{"compound": "Pd3Cu13", "space_group": "P4/mmm", "method": "r²SCAN, at 300 K with vibrations", "r2SCAN volume at 300 K including vibrational effects [A^3/atom]": 12.33}
{"compound": "Ti8CN7", "space_group": "Fm-3m", "method": "r2SCAN", "lowest principal value of ρe-ph at 300 K from r2SCAN with any correction for spin-orbit interaction [micro-ohm cm]": 20.89}
{"compound": "Rb3MnH5", "space_group": "I4/mcm", "method": "r2SCAN", "shear modulus μ [GPa]": 10, "Young's modulus E [GPa]": 25}
{"compound": "LiV4O10", "space_group": "P21", "method": "r²SCAN+U", "mean atomic volume [A^3/atom]": 12.5}
{"compound": "Sr3TiO5", "space_group": "I4/mcm", "method": "r²SCAN with independent particles and HSE06's gap", "νd": 37.5}
{"compound": "Nd2Fe12P7", "space_group": "P-6", "system": "j: 1.3, double counting: fixed, bands: r2scan, kelvin: 600", "method": "r²SCAN+DMFT at 600 K with J = 1.3 eV and a fixed double counting", "relative change in ρ at one-tenth of the assumed scattering rate [%]": 0.00, "thermoelectric power factor S²σ of the paramagnetic phase at 600 K from DMFT [μW/(cm K²)]": 0.3, "κe(600 K) from paramagnetic DMFT [W/(m K)]": 6.8}
{"compound": "HfMnGe", "space_group": "Pnma", "method": "r2SCAN", "maximum atomic magnetic moment μ_max [μ_B]": 3.31, "magnetization [T]": 0.00, "magnitude of the spin polarization at the Fermi level [%]": 0.00, "energy change from FM to the most stable non-FM ordering [meV per magnetic atom]": -34}
{"compound": "OsAs4", "space_group": "C222_1", "method": "Boltzmann equation in r²SCAN", "relative coherence contribution to the lattice thermal conductivity at 300 K (BTE, r2SCAN) [%]": 0.56, "max-to-min anisotropy ratio of the phonon thermal conductivity at 300 K from r²SCAN BTE calculations": 1.30, "lattice contribution to the thermal conductivity along the least conducting axis at 300 K, calculated by solving the BTE with the r²SCAN functional [W/(m K)]": 11.09, "average frequency-normalised phonon linewidth at 300 K (Boltzmann transport, r2SCAN) [%]": 0.38, "average lattice thermal conductivity at 300 K (r2SCAN) [W/(m K)]": 12.3}
{"compound": "CsHg3Bi", "space_group": "Cmcm", "method": "Eliashberg theory (on r²SCAN's linear response, with PBEsol's spin-orbit correction)", "electron–phonon coupling constant times mean square phonon energy (r2SCAN, including any spin–orbit correction) [meV²]": 20, "α²F-weighted log-average phonon energy from r2SCAN, including any correction for SOC [meV]": 4.0}
{"compound": "Cu3Au-type MnNi3 (111) surface", "method": "r2SCAN", "surface energy σ [J/m²]": 2.19}
{"compound": "Mg3WN4", "space_group": "Pmn2_1", "system": "temperature: 300, mass of: W, mass: 24.3", "method": "Boltzmann equation in r²SCAN, with W's mass set to 24.3", "r2SCAN Boltzmann-transport lattice thermal conductivity κ_lat at 300 K, averaged over x, y and z, with the mass of one element artificially changed [W/(m K)]": 43.88, "lattice thermal conductivity along the most conductive direction at 300 K (BTE, r2SCAN, atomic mass of one element changed) [W/(m K)]": 47.23, "κ_lat along the lowest-conductivity axis (T = 300 K, BTE, r²SCAN, mass of one atomic species changed) [W/(m K)]": 40.05, "lattice thermal conductivity anisotropy κ_max/κ_min at 300 K with one element's mass changed (BTE, r2SCAN)": 1.18, "r2SCAN BTE isotope-pure κph at T = 300 K, averaged over directions, with one element assigned a different mass [W/(m K)]": 46.42, "mean phonon Γ/ω at 300 K (r2SCAN BTE, atomic mass of one species altered) [%]": 0.60}
{"compound": "Li5Ni2O2F5", "space_group": "I4/mmm", "method": "r²SCAN+U", "maximum atomic magnetic moment μ_max [μ_B]": 1.66, "magnetization [T]": 0.00, "energy change from FM to the most stable non-FM ordering [meV per magnetic atom]": -82}
{"compound": "CdAl4O7", "space_group": "C2/c", "method": "r2SCAN", "high-frequency dielectric constant ε∞ (r2SCAN)": 2.85}
{"compound": "Hg2BeTe3", "space_group": "Cmc2_1", "method": "r2SCAN", "hydrostatic piezoelectric coefficient dh [pC/N]": 0.74, "lowest eigenvalue of the piezoelectric strain tensor d_3jk (field along polar axis 3) [pC/N]": -0.5, "maximum shear piezoelectric coefficient [pC/N]": 6.4, "maximum thickness-shear electromechanical coupling coefficient k² [%]": 0.5}
{"compound": "Na6MgO4", "space_group": "P6_3mc", "method": "the Bethe-Salpeter equation (on r²SCAN's bands)", "Eb^BSE (lowest singlet exciton) [eV]": 0.718, "first bright exciton's oscillator strength in its most strongly absorbed polarisation [per nm³]": 3.3, "total oscillator strength per unit volume of the lowest-energy bright exciton [per nm³]": 1.09, "energy difference ΔE between the first non-dark singlet state and the lowest singlet state [meV]": 10, "energy of the first bright exciton relative to the lowest singlet exciton [meV]": 10}
{"compound": "LiScW2O8", "space_group": "C2/c", "method": "HSE06", "calculated minimum direct band gap [eV]": 4.97}
{"compound": "Mn3Pd7 (100) surface", "space_group": "C2/m", "method": "r²SCAN+rVV10", "work function Φ [eV]": 4.39}
{"compound": "La(CN2)Cl", "space_group": "P2_1/m", "system": "temperature: 300, mass of: Cl, mass: 1.0", "method": "Boltzmann equation in r²SCAN, with Cl's mass set to 1", "coherence fraction κC/(κP + κC) at 300 K from r2SCAN BTE calculations with one element's mass modified [%]": 2.62, "four-phonon contribution to the total scattering rate of heat-carrying phonons at 300 K with one element's mass modified (BTE, r2SCAN) [%]": 5.5, "mean free path above which phonons carry half of the heat at 300 K (Boltzmann transport equation, r²SCAN, altered mass for one element) [nm]": 43.9, "r2SCAN phonon thermal conductivity in the a direction at 300 K from Boltzmann transport theory with one element's mass artificially altered [W/(m K)]": 7.80, "κl,b (300 K, BTE, r2SCAN, mass substitution on one element) [W/(m K)]": 7.11, "c-axis lattice thermal conductivity at 300 K from the Boltzmann transport equation in r2SCAN with the atomic mass of one element altered [W/(m K)]": 4.92}
{"compound": "L10 AgSbTe2", "lab value": "AgSbTe2 (Fm-3m): density 7.12 g/cm³ (composition may be Ag19Sb29Te52)", "method": "r²SCAN+rVV10", "mass per unit volume [g/cm³]": 7.23, "decomposition energy ΔEd (compound minus competing phases) [meV per atom]": 70, "cohesive energy per atom [eV atom⁻¹]": 2.76, "density of states at the Fermi level [per eV per atom]": 0.35}
{"compound": "InAlSb2", "space_group": "I-42d", "method": "strained cells' levels (r²SCAN, without spin-orbit coupling)", "conduction-band deformation potential [eV]": 6.7}
{"compound": "Sc2GeTe4", "space_group": "R-3m", "method": "r²SCAN+rVV10", "upshift of the highest-wavenumber Raman line at 1% compressive linear strain [1/cm]": 5.22}
{"compound": "delafossite CuGaO2", "method": "HSE06 with spin-orbit coupling where it matters, over all directions", "average electron effective mass [m0]": 0.48}
{"compound": "spinel MgCr2O4", "lab value": "formation enthalpy -1778 kJ/mol, or -2.6322 eV/atom (298 K)", "method": "r²SCAN+U+rVV10", "formation energy per atom [eV atom⁻¹]": -2.62}
{"compound": "W11MoO36", "space_group": "Pmmm", "method": "r²SCAN+U", "mean atomic volume [A^3/atom]": 14.9}
{"compound": "cubic Hf3N4", "method": "strained cells' stresses (r²SCAN)", "input longitudinal modulus for the AMSET calculation [GPa]": 372}
{"compound": "MgAl2GeN4", "space_group": "Pmn2_1", "method": "r2SCAN", "calculated minimum direct band gap [eV]": 4.08}
{"compound": "V5Cr", "space_group": "Cmmm", "method": "r2SCAN", "bulk elastic modulus [GPa]": 157}
{"compound": "Y2RuO6", "space_group": "P2_1/c", "method": "r2SCAN", "maximum atomic magnetic moment μ_max [μ_B]": 1.01, "magnetization [T]": 0.00, "energy change from FM to the most stable non-FM ordering [meV per magnetic atom]": -5}
{"compound": "ordered Mg0.75Cd0.25Te", "space_group": "P-43m", "method": "TASK", "calculated Eg^dir − Eg (TASK) [eV]": 0.00}
{"compound": "BaMg2Ag3", "space_group": "Cmcm", "method": "r2SCAN", "magnetization M [μB per atom]": 0.00}
{"compound": "K3Hg4F12", "space_group": "Pm", "method": "r²SCAN+rVV10", "bulk elastic modulus [GPa]": 45}
{"compound": "Pt3Au", "space_group": "Pm-3m", "method": "r2SCAN", "root mean square Fermi velocity [10⁵ m/s]": 5.58}